DFT results

rev-vdW-DF2 run on AlHCp adsorbed on Al/Ir-terminated IrAl(110) finished: internal Al-H bond length of the adsorbate = 1.59 Å